crystal & space group & system & theory & lattice constant a [Å] & lattice constant c [Å] & mean distance from the doped site to its 6 nearest neighbours [Å] & change in volume per atom [%] \\
\hline
Hf1 S2 Se8 Sn4 & P3m1, no. 156 & Ti on the Sn site (TiSn) (site 2 of 4), substitution level 1/12 & r2SCAN+rVV10 & 3.768 & 30.78 & 2.607 & -0.749 \\